DFT results

[r2SCAN meta-GGA] tetragonal Mg5ZnO6 in No. 115, at 3 GPa: mean phonon thermal conductivity κ_ph at a temperature of 300 K = 27.24 W m⁻¹ K⁻¹, 300 K lattice thermal conductivity (LTC) transverse to the c axis = 26.41 W m⁻¹ K⁻¹, c-axis κ_lat at 300 K = 28.90 W m⁻¹ K⁻¹, mean κ_lat of the monoisotopic crystal at T = 300 K = 28.64 W m⁻¹ K⁻¹